Simulation summary

At the HSE06 level, titanium incorporated on the magnesium sublattice (Ti_Mg) in B1 magnesium oxide (charge +1, spin 1/2, about D4h symmetry, nucleus: O with 6 Mg at 2.08 to 2.11 Å, 4.7 Å from the atom with the most spin, mean of 8 alike) shows a ¹⁷O A_iso of -0.42 MHz, a ¹⁷O anisotropic HFCC A_aniso (A∥ = A_iso + 2A_aniso) of -0.17 MHz, a ¹⁷O quadrupolar coupling constant CQ of -0.04 MHz and a Voronoi atomic spin population ρ of 0.001 electrons. At the PBEsol on HSE06 geometries level, a magnesium–fluorine defect pair (Mg_Al–F_O) in theta-alumina (charge +1, spin 1/2, on the O site with 3 Al at a mean 1.83 Å and the Al site with 6 O at a mean 1.93 Å, about C1 symmetry, nucleus: O with 2 Al at 1.73 Å and 1 Mg at 1.93 Å, 2.82 Å from the atom with the most spin) (remark: HSE06, which gave the structure, may spread the hole too far) shows a ¹⁷O A_iso of -2.95 MHz, a ¹⁷O anisotropic HFCC A_aniso (A∥ = A_iso + 2A_aniso) of -8.22 MHz, a ¹⁷O quadrupolar coupling constant CQ of 2.33 MHz and a Voronoi atomic spin population ρ of 0.052 electrons.